bare α-Al2O3(0001), C atom (in C6H16NSi; bonded to H, 2 C and N; one of 2 alike) of reacted SiH3(NiPr2) (split into C6H16NSi (on Al and O) and H (on Al)), coverage 0.73 per nm² | HSE06 ΔSCF on r2SCAN+rVV10 geometries (remark: its lab check passed, but had no case like this; other products may be lower) | C 1s BE (vs. E_vac of the adsorbate-free surface, one-point calibration to experiment): 291.41 eV
Σ9 (221)[1-10] symmetric tilt grain boundary in diamond-cubic C | GGA-PBEsol (remark: not checked against measurements) | work of separation, W_sep: 8.65 J/m²
non-crystalline In–Ga–Zn oxide with [In]:[Ga]:[Zn] = 1:1:4, O atom (bonded to 1 In and 3 Zn; 3.79 Å from the defect) at interstitial H (charge -1; as H on metal; nearest metals Ga at 1.5 Å, Ga at 2.3 Å, Zn at 2.5 Å, Zn at 3.0 Å and Ga at 3.1 Å) | r²SCAN (remark: such values missed their lab check; a learned potential made the glass; usually not the lowest form at this charge) | ¹⁷O quadrupolar coupling constant C_Q: 1.76 MHz | asymmetry ηQ of the quadrupole coupling tensor: 0.58
the gas-phase reaction AlH2(acac) → AlH(CH3C(O)CHC(CH2)O) + H2, acac: acetylacetonate | r2SCAN-D4//PBE0-D3(BJ) (remark: the same calculation in ωB97M-V missed its lab check on main-group barriers) | enthalpy barrier at 298 K for one step: 179.5 kJ mol⁻¹
clean (101) surface of anatase TiO2 with 2.6 O nm⁻² exchanged for Cl at a ratio of 2 Cl per O, removal of one surface atom as TiCl4(g), simulation cell with a 1.16 nm² cross-section parallel to the surface | RPBE//r2SCAN+rVV10 (remark: not checked against measurements; an upper bound) | ΔE_removal at the most favorable site found, with any ligands drawn from the surface: 2.61 eV
a free-standing (001) film of 2 cation layers cut from polar orthorhombic (Pca21) ZrO2, polar axis c, with 2 H2O taken up on each face and 1 × (H⁺ taken off on the positive face and H⁺ added on the negative face) per 27 Å² cell | r2SCAN+rVV10 (remark: not checked against measurements) | cation layer 1–2 spacing change vs. bulk (layer 1 at the positive polar face): -0.5 %
reaction Mo(C6H6)2(g) + 3 NH3(g) → Mo(s) + 9/2 C2H4(g) + 3 HCN(g) | ωB97M(2) with measured sublimation enthalpies (remark: the same calculation in ωB97M-V missed its lab check) | reaction enthalpy at 298 K: 5.13 eV
gas-phase reaction GaCl3(PH3) → GaCl3 + PH3 | a collision-limit estimate on r2SCAN-D4//PBE0-D3(BJ) (remark: not checked against measurements) | upper bound on log10(k∞/s⁻¹) at 200 °C: 9.4 | upper bound on log10(k∞/s⁻¹) at 300 °C: 10.7 | upper bound on log10(k∞/s⁻¹) at 400 °C: 11.6
a-InGaZnO4 obtained at a quenching rate of 3 K ps⁻¹, O atom (bonded to 2 In and 2 Zn; 3.05 Å from the defect) at an O vacancy holding one H (charge +1; as H on metal; the missing O was bonded to 2 In and 1 Ga; nearest metals Ga at 1.8 Å, In at 2.0 Å, In at 2.4 Å, Zn at 3.2 Å and Zn at 3.3 Å) | LAK on r2SCAN geometries (remark: such values missed their lab check; a learned potential made the glass) | ¹⁷O quadrupolar coupling constant C_Q: 2.48 MHz
W(110) (clean surface), reaction Ru(EtCp)2 → Ru(EtCp)* + EtCp* (Ru(EtCp)2 = bis(ethylcyclopentadienyl)ruthenium) at a full inhibitor layer of butylphosphonic acid (bound by BuPO3H2 → PC4H10O3* + ½ H2; 5.4 per nm²), less one molecule per cell,, in-plane cell area 1.48 nm², pressure of the gas 10 Pa | transition-state theory on rev-vdW-DF2//r2SCAN+rVV10 (remark: not checked against measurements; from a constrained structure, not a true saddle; the final products' energy is unknown; the inhibitors move aside, over an unknown barrier; the reference layer relaxed to a lower form; with estimated vibrations) | log10 of the net rate per site in s⁻¹ at 150 °C, ignoring competing reactions: -110.1 | log10 of the net rate per site in s⁻¹ at 250 °C, ignoring competing reactions: -89.4 | log10 of the net rate per site in s⁻¹ at 350 °C, ignoring competing reactions: -75.3
gallium antimonide-I, Ge_{Sb}, q = -1 | r²SCAN | Ge displacement from the ideal lattice site: 0.00 angstrom
rhodium (Rh) [Fm-3m], unsupported (100) film with a thickness of 2.28 nm, made, at 300 K, for charge transport in the [001] direction in a slab of 12 atomic planes | PBEsol + non-self-consistent spin-orbit coupling on rescaled r2SCAN geometries (remark: not checked against measurements) | width-normalized ballistic conductance: 52.4 G₀/nm | ballistic conductance per unit area: 1.79 ×10¹⁵ S/m² | ratio of ballistic conductance per cross-sectional area to that of the bulk: 0.764 | CRTA conductivity divided by the bulk value at identical τ: 0.570
cyclo[CH2CH2CH2CH2CH2] adsorbed on Al-terminated γ-TiAl(110) | detailed balance with unit sticking on r2SCAN+rVV10//rev-vdW-DF2 (remark: the same calculation in rev-vdW-DF2 missed its lab check on binding energies; the slab's lower magnetic state isn't used) | log10 k_des (s⁻¹) at 200 °C: 12.2 | log10 k_des (s⁻¹) at 300 °C: 12.7 | log10 k_des (s⁻¹) at 400 °C: 13.0
ilmenite modification of TbScO3, fully optimized at 0 GPa, R-3 space group | r2SCAN+rVV10 (remark: not checked against measurements; the ilmenite-type cell's phonons weren't tested) | average Tb–ligand bond length: 2.279 angstrom | effective coordination number of Tb: 5.8 | average Sc–ligand bond length: 2.126 angstrom | effective coordination number of Sc: 5.9
bare Al(111) following oxygen adsorption, 21.8 × 10¹⁴ cm⁻² O added, removal of one surface atom as Al(g), simulation cell with a 0.83 nm² cross-section parallel to the surface | RPBE//r2SCAN+rVV10 (remark: not checked against measurements; a rebuilt layer, which a real surface needn't reach; an upper bound) | ΔE_removal at the most favorable site found, with any ligands drawn from the surface: 4.20 eV
interstitial Cl in amorphous In-Ga-Zn oxide (In:Ga:Zn = 1:3:2), at a site where it rests at charge -1 as a chloride ion, with Cl bonded to Zn at 2.35 Å, In at 2.54 Å, In at 2.67 Å, Fermi level at the conduction band minimum, against ½Cl2 | HISS (remark: a learned potential made the glass; not checked against measurements; one site in one model) | energy of formation for charge state -1: -1.01 eV
[Mo(OH)3(H2O)3]⁺(aq), distorted octahedral, triplet | B3LYP-D4/C-PCM with no outer waters | r(O–H) for the most positive H: 0.974 angstrom | zero-point energy: 300.4 kJ mol⁻¹ | molybdenum coordination number (CN): 6
reaction of the H2F3⁻ anion with Si(OH)2F–OSiH3 (model compound for SiO2) that cleaves the Si–O linkage in water, 3 extra explicit H2O, [etchant] = 1 M, associative pathway | ωB97M-V/SMD//B3LYP-D4 (remark: this method missed its lab check) | Gibbs free energy of the reactant complex relative to the separated reactants at 25 °C: 16.3 kJ mol⁻¹ | free energy of the Si–F bond-forming transition state TS1 relative to the isolated reactants at 25 °C: 31.8 kJ mol⁻¹ | free energy of the adduct intermediate relative to the isolated reactants at 25 °C: 5.2 kJ mol⁻¹ | free energy of the second transition state (Si–O bond breaking and 2 hydrogen transfers) with respect to the isolated reactants at 25 °C: 28.8 kJ mol⁻¹ | ΔG of the product complex vs. separated reactants (25 °C): 7.4 kJ mol⁻¹
non-crystalline In–Ga–Zn oxide with [In]:[Ga]:[Zn] = 10:1:1, O vacancy (charge +1; the missing O was bonded to 2 In and 1 Ga; nearest metals Ga at 2.0 Å, In at 2.3 Å, In at 2.7 Å, Zn at 3.6 Å and Ga at 3.8 Å) | HSE06 on r2SCAN geometries (remark: not checked against measurements; a learned potential made the glass; this form is never the stable one in HSE06) | root-mean-square width of the entire electron spin resonance spectrum arising from indium, gallium and hydrogen hyperfine interactions: 87.9 mT | standard deviation of the full EPR spectrum due to In, Ga and H hyperfine splittings excluding the largest-contributing nucleus: 51.7 mT | participation ratio (PR) of the spin density as a fraction of a roughly 180-atom cell: 0.033
clean bixbyite In2O3(111), reaction In* + TaF5(g) → [1 Ta in In's place, with 2 F adsorbed]* + InF3(g) at a top In atom (originally bonded to 5 O), simulation cell with a 1.78 nm² cross-section parallel to the surface | RPBE//r2SCAN+rVV10 (remark: not checked against measurements) | reaction energy ΔE of the surface conversion: 0.58 eV
lutetium dodecaboride (LuB12) [Fm-3m], structure optimized with r2SCAN | r2SCAN+SOC | average Fermi velocity: 11.2 ×10⁵ m/s
one Cu atom on free-standing monolayer 1H-MoS2 with one S vacancy in the upper face | HSE06+rVV10 on r2SCAN+rVV10 geometries (remark: not checked against measurements) | top-to-bottom penetration barrier (Eb) from the as-landed adsorbed state: 5.11 eV | out-of-plane diffusion barrier across the sheet from the bottom side, from the landing site: 4.14 eV
β-Ga2O3 [C2/m], interstitial Fe | r2SCAN with HSE06 band edges (remark: a lower state may be missing; less sure for a partly filled d or f shell; a charge may not be stable; an unsure finite-size correction; the carriers may be the host's own; the host's gap may be too narrow) | trap level Et − Ev (+5/+4): 0.00 eV | trap depth Ec − Et (+5/+4): 4.19 eV
hydroxylated monoclinic HfO2(-111), with 2.3 terminal OH, 2.3 bridging OH and 2.3 H2O per nm², surface O atom (bonded to H and 3 Hf; donating an H bond to O; 1.5 Å below the adsorbate-free surface's top heavy atom) beside reacted HCOOH (split into CHO2 (on Hf) and H (on O)), coverage 0.76 per nm² | PBEsol ΔSCF on r2SCAN+rVV10 geometries (remark: its lab check passed, but had no case like this; other products may be lower) | O 1s BE (vs. E_vac of the adsorbate-free surface, one-point calibration to experiment): 536.32 eV | oxygen 1s core-electron binding energy shift (ΔCEBE) from the same level in the substrate: 1.43 eV